Calculated properties

At the rev-vdW-DF2 level, adsorbed AlHCl2 on the Al/Cu-terminated (001) facet of the η2 phase of CuAl (lattice parameters a > c > b) shows a shortest bond from adsorbate Al to surface Cu of 2.37 Å, a shortest bond from adsorbate Al to surface Al of 3.09 Å, a shortest bond from adsorbate Cl to surface Al of 2.38 Å, a Al-Cl bond length within the adsorbate of 2.33 Å and a Al-H bond length within the adsorbate of 1.58 Å. At the r2SCAN+rVV10 level, one NO molecule in H-free amorphous silicon oxycarbide with 9 at.% C (Si42C10O64 model) (at one cell's bottleneck, in a ring of 8 Si, 1 C and 7 O atoms, centred 2.29 Å from the nearest atom of the undisturbed glass, closest contact O to O 2.50 Å, at the transition state) (remark: the glass is a bond-switching model; the search can miss sites where the gas takes an electron or reacts; the barrier is only a lower bound for its path) shows a harmonic wavenumber of the guest with the glass held still (highest mode) of 1990 cm-1, a harmonic wavenumber of the guest with the glass held still (2nd highest mode) of 290 cm-1, a harmonic wavenumber of the guest with the glass held still (3rd highest mode) of 180 cm-1, a harmonic wavenumber of the guest with the glass held still (4th highest mode) of 180 cm-1 and a harmonic wavenumber of the guest with the glass held still (5th highest mode) of 150 cm-1. According to DFT (LDA), anion-substituted WZ AlN ([As] = 8.33% of anions) (Al48N44As4 cell relaxed to zero stress, spatially uniform P reversal passing through the layered hexagonal configuration) (remark: the same calculation in r2SCAN+rVV10 missed its lab check; real films switch at far lower fields) has an intrinsic coercive field from the path's steepest slope (forward) of 59.3 MV/cm and an intrinsic coercive field from the path's steepest slope (backward) of 59.3 MV/cm. According to HSE06 on r2SCAN geometries, an In atom (bonded to 6 O; 2.75 Å from the defect) at an O vacancy (charge +2; the missing O was bonded to 4 In; nearest metals In at 1.8 Å, In at 2.3 Å, In at 2.5 Å, In at 2.8 Å and Ga at 3.5 Å) in amorphous In-Ga-O with In:Ga = 2:1 (remark: such values missed their lab check, which had only other elements; a learned potential made the glass; includes a lasting rearrangement of the glass) has a quadrupole coupling C_Q of ¹¹⁵In of 151 MHz.